Computed values

Ga4PAs2Sb (space group Pmm2, No. 25) by DFT (LDA) -> calculated band gap Eg 0.25 eV
carbon (space group R-3m, No. 166), +3.6% [0001] uniaxial strain, lateral dimensions fixed by r2SCAN+rVV10 -> calculated band gap Eg 0.00 eV [experimental value: unstrained C (diamond, Fd-3m): band gap 5.5 eV (300 K)]
CsScGeBr6 (space group P312, No. 149), under 1 GPa by DSH -> calculated band gap Eg 5.24 eV
ordered Cd0.25Mg0.75O (space group Cmmm, No. 65) by DD-r2SCANH -> calculated band gap Eg 5.24 eV
Ba2Al3Sn (space group Pmm2, No. 25) by DFT-PBEsol -> calculated band gap Eg 0.00 eV
HfTiSi2O8 (space group C222, No. 21) by BLYP -> calculated band gap Eg 2.46 eV
cubic manganese hexafluorozirconate by MGGAC -> calculated band gap Eg 3.85 eV
ZrTiGe2O8 (space group Immm) by GLLB-SC -> calculated band gap Eg 3.57 eV
RbTlSn2Cl6 (space group R3) by DFT (LDA) (remark: doubtful: it relaxed to a cell whose proportions differ from the given one's by over 8%) -> calculated band gap Eg 2.67 eV
CdGa4P4Se (space group R3m, No. 160) by M06-2X -> calculated band gap Eg 4.52 eV
YScAu2Ga2 (space group C2/m, No. 12) by DFT-HSE06 -> calculated band gap Eg 0.00 eV
K2MgSiS4 (space group I-42m, No. 121) by DFT-HSE06 -> calculated band gap Eg 4.76 eV
CsKBrI (space group R3m, No. 160), uniaxial [0001] strain of +1% by MS2 -> calculated band gap Eg 4.46 eV
Pb3SnS2Se2 (space group Cmmm, No. 65) by DFT-HSE06 -> calculated band gap Eg 0.18 eV
Mg2BiAsP2 (space group P1) by RS-DDH -> calculated band gap Eg 1.22 eV
CuP (space group Cmcm, No. 63), at the lattice parameters of RuP by HSE12s+SOC -> calculated band gap Eg 0.00 eV
MgMnNi4Au2N2 (space group I4/mmm, No. 139), -1% isotropic strain within the (100) plane by DFT-HSE06 (remark: not the ground state) -> calculated band gap Eg 0.00 eV
BaCuScSe3 (space group P21/m, No. 11) by HSEsol -> calculated band gap Eg 1.14 eV
K3NbS4 (space group I-43m, No. 217), at the lattice parameters of Tl3NbS4 by r2SCAN+rVV10 -> calculated band gap Eg 2.46 eV
ZrGaIn2 (space group I4/mmm, No. 139) by DFT-PBEsol -> calculated band gap Eg 0.00 eV
Au2AlGaSSe3 (space group P1, No. 1) by DD-RSH-CAM -> calculated band gap Eg 2.29 eV
BaSrC2O6 (space group Pm, No. 6) by B3PW91 -> calculated band gap Eg 6.70 eV
RaAuSeF (space group P4/nmm) by DFT-HSE06 -> calculated band gap Eg 1.08 eV
CaZn4Se5 (space group I-4m2, No. 119) by r2SCAN+rVV10 -> calculated band gap Eg 1.84 eV